Computed values

compound, theory, remark, result, observed
KCl (110) covered by Fe (110), r²SCAN+rVV10 with HSE06 band edges, -, φBn 2.12 eV, -
NiSi2 (111) on AlF3 (10-11), r²SCAN+rVV10 with HSE06 band edges, this method failed a lab check: a barrier's change between two metals on one substrate, φBn 3.75 eV; φBp 7.00 eV, -
TiRe (111) on YOF (0001), r²SCAN+rVV10 with HSE06 band edges, this method failed a lab check: a barrier's change between two metals on one substrate, φBn 2.70 eV; φBp 3.96 eV, -
Bi (01-12)/1L-antimonene contact, r²SCAN+rVV10 with HSE06 band edges, "this method failed a lab check: a barrier's change between two contacts, against spectra", φBn 0.722 eV; φBp 0.747 eV, -
YSe (100) on SrO (100), r²SCAN+rVV10 with HSE06 band edges, this method failed a lab check: a barrier's change between two metals on one substrate, φBn 0.919 eV; φBp 3.86 eV, -
Ir3Ge7 (110) on trigonal SiO2 (01-11), r²SCAN+rVV10 with HSE06 band edges, this method failed a lab check: a barrier's change between two metals on one substrate, φBn 4.23 eV; φBp 3.63 eV, -
amorphous Al0.8Mg0.2O1.02N0.25 in contact with GaN, r²SCAN with hybrid band edges, a learned potential made the glass; this method failed a lab check: barrier for electrons, "conduction band offset (CBO, barrier for electrons) 2.07 eV", -
Fm-3m YSe(100) on I-42m Cu2CdSnTe4(001), r²SCAN+rVV10 with HSE06 band edges, this method failed a lab check: a barrier's change between two metals on one substrate, φBn 0.401 eV; φBp 0.111 eV, -
Be on CdS(10-10), r²SCAN with HSE06 band edges, this method failed a lab check: a barrier's change between two contacts on one III–V crystal; this method failed a lab check: a barrier's change between two nitrides or other such compounds on Si or Ge, φBn -0.218 eV; φBp 2.38 eV, -
Ac (100) on Ca2AsI (10-14), r²SCAN+rVV10 with HSE06 band edges, this method failed a lab check: a barrier's change between two metals on one substrate, φBn 0.314 eV; φBp 1.79 eV, -
Sr5Ge3 on Ge(110), r²SCAN with HSE06 band edges, -, φBn 0.557 eV; φBp 0.0955 eV, -
R32 Ni3Se2(10-11) on P42/m PdS(001), r²SCAN+rVV10 with HSE06 band edges, this method failed a lab check: a barrier's change between two metals on one substrate, φBn 0.0635 eV; φBp 0.818 eV, -
In(101) on ZrO2(101) (tetragonal zirconia structure), r²SCAN+rVV10 with HSE06 band edges, -, φBn 1.19 eV, -
Fm-3m Cu(111) on P3m1 CuScS2(11-20), r²SCAN+rVV10 with HSE06 band edges, this method failed a lab check: a barrier's change between two metals on one substrate, φBn 0.653 eV; φBp 1.20 eV, -
Ru/CdS (10-10) stack, r²SCAN with HSE06 band edges, this method failed a lab check: a barrier's change between two contacts on one III–V crystal; this method failed a lab check: a barrier's change between two nitrides or other such compounds on Si or Ge, φBn -0.0341 eV; φBp 2.20 eV, "Ru on CdS: Schottky barrier for electrons 0.75 eV (n-type, in hydrogen atmosphere)"
SrTl (111) on ScAl3C3 (0001), r²SCAN+rVV10 with HSE06 band edges, this method failed a lab check: a barrier's change between two metals on one substrate, φBn 0.458 eV; φBp 0.272 eV, -